Calculated properties

According to r2SCAN, rhombohedral RbPb4Bi3 [R-3m, No. 166] has a spin polarization of the current (negative for minority spin) of 0.0 %, an ωp,min over all directions of 0.98 eV, a maximum directional plasma frequency ωp,max of 4.16 eV, an electron mean free path–resistivity product λρ_0 of 26.7 10⁻¹⁶ Ω m², a ρλ along the best axis of 18.8 10⁻¹⁶ Ω m² and a resistivity scaling figure of merit ρ0 × λ (worst axis) of 164.7 10⁻¹⁶ Ω m².